Calculated properties

r²SCAN+rVV10 predicts that C7H8KNO3 (P2_1/c, #14) has a center-to-center distance between adjacent layers in the bulk of 14.48 angstrom and a d_min (interlayer, atom to atom) of 2.23 angstrom. r²SCAN+rVV10 predicts that GaSCl (Pmn2_1, #31) has a center-to-center distance between adjacent layers in the bulk of 7.37 angstrom and a d_min (interlayer, atom to atom) of 3.65 angstrom.